DFT results

compound	case	theory	remark	thermochemical threshold at 0 K [eV]
electron-impact ion-pair formation from gas-phase HfCl2Br2 giving HfClBr2⁺ and Cl⁻	-	ωB97M-V//ωB97X-D3(BJ)	not checked against measurements	9.29
gas-phase ion-pair formation e⁻ + MeC≡CMe → CH3CCCH2⁺ + H⁻ + e⁻	parent molecule: 2-butyne	ωB97M-V//ωB97X-D3(BJ)	not checked against measurements	10.86
the gas-phase dissociative ionization e⁻ + EtSH → CH2CH2SH + H⁺ + 2 e⁻	parent molecule: ethanethiol	ωB97M-V//ωB97X-D3(BJ)	not checked against measurements	17.71
dissociative electron attachment to gas-phase SiHBr2I yielding Br⁻ and SiHBrI	-	r²SCAN-D4//ωB97X-D3(BJ)	not checked against measurements	0.39
gas-phase EI fragmentation pathway RhCl(PF3)2 + e⁻ → [RhCl(PF3)]⁺ + PF3 + 2e⁻	-	B2GP-PLYP-D3(BJ)//ωB97X-D3(BJ)	not checked against measurements	11.02
gas-phase DEA channel GaCl3(NH3) + e⁻ → GaCl2(NH3)⁻ (as loosely bound fragments) + Cl	-	B2GP-PLYP-D3(BJ)//ωB97X-D3(BJ)	not checked against measurements	2.13
NH2⁺ formation from gas-phase NH2I (e⁻ + NH2I → NH2⁺ + I + 2e⁻)	-	r²SCAN-D4//ωB97X-D3(BJ)	not checked against measurements	12.79
gas-phase ion-pair process e⁻ + Se(OH)2 → Se(OH)⁺ + OH⁻ + e⁻	-	PBE0-D3(BJ)//ωB97X-D3(BJ)	not checked against measurements	10.32
Ni⁺ + I + 2e⁻ channel of gas-phase NiI electron ionization	-	ωB97M-V//ωB97X-D3(BJ)	not checked against measurements; includes a large, rough spin-orbit shift	10.46
electron-impact ion-pair formation from gas-phase MnCl(CO)3 giving Mn(CO)3⁺ and Cl⁻	-	r²SCAN-D4//ωB97X-D3(BJ)	not checked against measurements	8.09
dissociative (e,2e) reaction of gas-phase HfCl3(OSiH3) leading to neutral HfCl2(OSiH3) and the Cl⁺ ion	-	CCSD(T)//ωB97X-D3(BJ)	not checked against measurements	18.16
the gas-phase dissociative electron attachment e⁻ + SF4Br → SF3Br⁻ + F	-	PBE0-D3(BJ)//ωB97X-D3(BJ)	not checked against measurements; a species has a lower, rearranged form; the neutral has a lower form	-0.96
the gas-phase dissociative electron attachment e⁻ + SbH2Cl → SbHCl⁻ + H	-	PBE0-D3(BJ)//ωB97X-D3(BJ)	not checked against measurements	1.02
gas-phase dissociative electron attachment e⁻ + Si(vinyl)Cl3 → Si(vinyl)Cl2 + Cl⁻	-	CCSD(T)//ωB97X-D3(BJ)	not checked against measurements	1.23
the gas-phase dissociative ionization e⁻ + TiCl4(NH3) → TiCl3(NH3) + Cl⁺ + 2 e⁻	-	r²SCAN-D4//ωB97X-D3(BJ)	not checked against measurements	16.67
the gas-phase dissociative ionization e⁻ + GeHI → GeH + I⁺ + 2 e⁻	-	CCSD(T)//ωB97X-D3(BJ)	not checked against measurements	12.99
gas-phase dissociative electron attachment e⁻ + SiH3CH2SiH2Me → SiH3CHSiH2CH3⁻ + H	parent molecule: 1,3-disilabutane	B2GP-PLYP-D3(BJ)//ωB97X-D3(BJ)	not checked against measurements	2.41
the gas-phase dissociative ionization e⁻ + SiF2(NEt2) → SiF(NEt2)⁺ + F + 2 e⁻	-	r²SCAN-D4//ωB97X-D3(BJ)	not checked against measurements	13.12
the gas-phase dissociative electron attachment e⁻ + ZrF4(thf) → ZrF4⁻ + THF	thf: tetrahydrofuran	B2GP-PLYP-D3(BJ)//ωB97X-D3(BJ)	not checked against measurements	0.52
the gas-phase dissociative ionization e⁻ + GeHI2 → GeI2 + H⁺ + 2 e⁻	-	ωB97M-V//ωB97X-D3(BJ)	not checked against measurements	14.93
capture of a free electron by vapor-phase In(O2CH)2 with dissociation to In(O2CH)⁻ + O2CH	-	ωB97M-V//ωB97X-D3(BJ)	not checked against measurements	1.94
gas-phase dissociative ionization e⁻ + AlMe2(dmae) → AlMe2⁺ + dmae + 2 e⁻	dmae: 2-dimethylaminoethoxo	r²SCAN-D4//ωB97X-D3(BJ)	not checked against measurements	11.68
gas-phase dissociative ionization e⁻ + CF3COMe → CF3C(O)CH2⁺ (rearranged) + H + 2 e⁻	parent molecule: 1,1,1-trifluoroacetone	PBE0-D3(BJ)//ωB97X-D3(BJ)	-	13.60
gas-phase dissociative ionization e⁻ + WPhF5 → WF5⁺ + Ph + 2 e⁻	-	PBE0-D3(BJ)//ωB97X-D3(BJ)	not checked against measurements	11.47